When Cd3Se2Te in I4/mmm, no. 139 is calculated with r²SCAN, the N(E) within ~0.2 eV of E_F is 0.149 states/eV per atom.
When breithauptite (NiSb) in P6_3/mmc, no. 194 (under biaxial strain of +1.5% in the (0001) plane) is calculated with GGA-PBE, the N(E) within ~0.2 eV of E_F is 0.617 states/eV per atom, the avg. Fermi velocity v_F is 5.903 10⁵ m/s, the strain energy is 4.713 meV per atom and the mean in-plane stress σ_∥ (positive = tensile) is 2.659 GPa.
We ran r²SCAN on La2Ni2In in P4/mbm (+4.5% shear strain between [110] and [001]) and found that its N(E) within ~0.2 eV of E_F is 0.665 states/eV per atom, its strain energy is 5.272 meV per atom and its tangential stress is 1.659 GPa.
When WZn3 in Pm-3m is calculated with LDA, the N(E) within ~0.2 eV of E_F is 0.234 states/eV per atom and the avg. Fermi velocity v_F is 5.710 10⁵ m/s.
We ran GGA-PBEsol on Ni3Au2Cd3 in Pmmm (+0.8% biaxial strain in the (001) plane) (remark: doubtful) and found that its N(E) within ~0.2 eV of E_F is 0.422 states/eV per atom.
We ran LDA on PtWSe4 in P2/m, no. 10 (at 1.5 GPa) and found that its N(E) within ~0.2 eV of E_F is 0.519 states/eV per atom.
We ran r²SCAN on SnSi4CGe4 in R3m, no. 160 and found that its N(E) within ~0.2 eV of E_F is 0.087 states/eV per atom.
We ran GGA-PBEsol on RuCoPtAg in Pmmm (at 3 GPa) and found that its N(E) within ~0.2 eV of E_F is 1.503 states/eV per atom, its avg. Fermi velocity v_F is 2.580 10⁵ m/s, its near-E_F spin polarization is -23.43 % and its maximum local spin moment is 1.650 μB.